RPBE predicts that diffusion of Sb along the (11-22)[1-100] symmetric tilt GB in hcp Ru (remark: the same calculation in r2SCAN missed its lab check) has a segregation energy relative to the most stable site in bulk Ru (negative = favourable) of -0.50 eV.